According to PBEsol+D3(BJ), ordered Sn₀.₅Si₀.₂₅Ge₀.₂₅O₂ (Cmmm) (remark: doubtful: it includes the strain energy of another functional's geometry) has a ΔE_mix vs. Cmmm SnGeO₄ and Cmmm SnSiO₄ of -0.327 meV per atom.